amorphous Ga-Zn-O with Ga:Zn = 5:1, Ga atom (neighbours O at 1.84, 1.84 and 1.87 Å; H at 1.55 Å; nearest metal Ga at 2.78 Å; 1.55 Å from the defect) at an O vacancy holding two H (charge 0; as two H on metals; the missing O was bonded to 3 Ga; nearest metals Ga at 1.7 Å, Ga at 1.9 Å, Ga at 2.3 Å, Ga at 3.3 Å and Ga at 3.4 Å) by r2SCAN (remark: not checked against measurements; a learned potential made the glass; with the core hole its sign may differ) -> initial-state Ga 1s binding-energy shift (relative to its element's mean in the defect-free film) 0.05 eV, initial-state Ga 1s binding-energy shift (relative to the same atom without the defect) -0.03 eV
amorphous indium gallium zinc oxide with an atomic ratio of In:Ga:Zn = 3:2:1, Ga atom (bonded to 6 O; to 5 O without the defect; 2.46 Å from the defect) at interstitial H (charge -1; as a hydroxyl; nearest metals Zn at 2.4 Å, Ga at 2.4 Å, Ga at 2.5 Å, Ga at 2.7 Å and In at 2.9 Å) by r2SCAN (remark: not checked against measurements; a learned potential made the glass; metals trap two of the electrons, and in HSE06 such forms are almost never as stable as charge +1; includes a lasting rearrangement of the glass; without the cell's charged background, about 0.2 eV higher per unit of positive charge; with the core hole its sign may differ) -> initial-state Ga 1s binding-energy shift (relative to its element's mean in the defect-free film) -0.27 eV, initial-state Ga 1s binding-energy shift (relative to the same atom without the defect) -0.31 eV
amorphous In-Ga oxide (In:Ga = 1:5), Ga atom (neighbours O at 1.83, 1.84 and 1.87 Å; H at 1.62 Å; nearest metal Ga at 3.08 Å; 1.62 Å from the defect) at interstitial H (charge -1; as H on metal; nearest metals Ga at 1.6 Å, In at 2.0 Å, In at 3.3 Å, Ga at 3.4 Å and Ga at 3.5 Å) by r2SCAN (remark: not checked against measurements; a learned potential made the glass; usually not the lowest form at this charge; without the cell's charged background, about 0.2 eV higher per unit of positive charge; with the core hole its sign may differ) -> initial-state Ga 1s binding-energy shift (relative to its element's mean in the defect-free film) -0.04 eV, initial-state Ga 1s binding-energy shift (relative to the same atom without the defect) -0.12 eV
amorphous InGaZnO4, Ga atom (bonded to 4 O; 3.89 Å from the defect) at an O vacancy (charge +2; the missing O was bonded to 1 In and 2 Zn; nearest metals Zn at 2.0 Å, In at 2.2 Å, Zn at 2.4 Å, Ga at 2.7 Å and Ga at 2.7 Å) by r2SCAN (remark: not checked against measurements; a learned potential made the glass; without the cell's charged background, about 0.2 eV higher per unit of positive charge; with the core hole its sign may differ) -> initial-state Ga 1s binding-energy shift (relative to its element's mean in the defect-free film) 0.24 eV, initial-state Ga 1s binding-energy shift (relative to the same atom without the defect) -0.14 eV